DFT results

tetragonal Mg12PdIn3 [#123], neutral Mg monovacancy (site 2 of 5), 32-atom cell by r²SCAN => avg. 1NN radial relaxation around the defect (+ outward, − inward) -0.039 Å, maximum displacement of a host atom from its unrelaxed position 0.063 Å
rhombohedral TaIrCuNi3 [#160] by GGA-PBEsol => volume per atom 12.0 Å³ per atom
tetragonal CaLa4Zn5 [#123] by r²SCAN => unit-cell parameter a 3.747 Å, cell length c 18.63 Å, mass per unit volume 5.858 g/cm³, mean nearest-neighbour distance 3.230 Å, shortest interatomic contact 3.222 Å
cubic Sr2InSn [#225] by r²SCAN => mean density of states in a window of roughly ±0.4 eV centred on EF 0.556 states/eV per atom
tetragonal TaNbRu4Co2 [#123], neutral Ta monovacancy, 32-atom cell by HISS => mean density of states in a window of roughly ±0.4 eV centred on EF 0.781 states/eV per atom
trigonal GeSeTe [#156], isolated sheet, 4 layers by HSE06+D3(BJ) => mean density of states in a window of roughly ±0.2 eV centred on EF 0.412 states/eV per atom
tetragonal LaIrAl6 [#123] by OFR2 => mean density of states in a window of roughly ±0.4 eV centred on EF 0.328 states/eV per atom
rhombohedral Mg2Cd3S3Se2 [#160] by PET-MAD-S 1.6+D3(BJ) (machine-learned potential) => bulk modulus B0 56 GPa
HPbOI, substitutional P on the O site in a sheet, 16.7% P by HSEsol (remark: doubtful) => work function 5.27 eV
orthorhombic VW [#65], (100)-oriented surface, 4.6 Å film by HSE => work function 3.76 eV
tetragonal Hf2CrIr [#123] by GGA-PBEsol => volume per atom 16.5 Å³ per atom
Al [R-3m], (10-11) surface, 12.2 Å film by vdW-DF-cx => calculated bandgap energy 0.00 eV [measured: bulk Al (Fm-3m): band gap = 0 eV (a metal, no gap)]
orthorhombic SrFeN2 [#64] by r²SCAN => mean density of states in a window of roughly ±0.4 eV centred on EF 0.611 states/eV per atom
trigonal SnGe2Si5 [#156], substitutional Co on the Si site (site 4 of 10), 1 in 30 by r²SCAN => substitutional energy 1.78 eV
Nb3Te2 [I4/mmm], neutral Nb vacancy (9-fold site), 25-atom cell by r²SCAN+rVV10 => mean density of states in a window of roughly ±0.4 eV centred on EF 0.569 states/eV per atom
Sc4PdIn3 [P4/mmm], (110) surface, 4.6 Å film by r²SCAN+D3(BJ) => work function 3.60 eV
rhombohedral RbNbCl6 [#148], (11-20)-oriented surface, 9.4 Å film by MS0 => calculated minimum direct band gap 2.816 eV
rhombohedral CuCoS2 [#166] by PET-OMat-S (machine-learned potential) => volume per atom 16.2 Å³ per atom
RuFeAl2 [Fm-3m], (110) surface, 4.1 Å film by PBEsol+SOC => work function 4.57 eV
monoclinic Zr2ZnSi [#5], substitutional Hf on the Zr site (next to 3 Si and 4 Zn), 1 in 14 by SOGGA (remark: doubtful: it includes the strain energy of another functional's geometry) => substitutional energy 0.14 eV
monoclinic Cd5ZnS6 [#6], neutral S monovacancy (site 2 of 6), 24-atom cell by HSE => calculated maximum gap around the Fermi energy 2.276 eV, calculated energy of the lowest unoccupied state relative to the highest occupied state 2.276 eV
Zr3Ta3Al2C4 [P3m1], Sn substituting for Al (next to 6 Al, 3 Ta and 3 Zr), 1 in 6 by optB88-vdW => mean density of states in a window of roughly ±0.4 eV centred on EF 0.321 states/eV per atom
rhombohedral Ba8Sr6Ir [#148] by optB88-vdW => mean density of states in a window of roughly ±0.4 eV centred on EF 0.997 states/eV per atom
AlNbO4 [C2/c], (010) surface, 10.1 Å film by HSEsol => valence band maximum below the vacuum level 8.09 eV